Computed values

Ti3CuZn2 (110) in P4/mmm, 5.9 Å thick film / r2SCAN+D3(BJ) / density of states within about 0.2 eV of the Fermi level 1.243 states/eV per atom
Cr2Rh3Zn (101) in P4/mmm, 5.7 Å thick film / HSE06 (remark: doubtful: it includes the strain energy of another functional's geometry) / surface energy 2.0 J/m2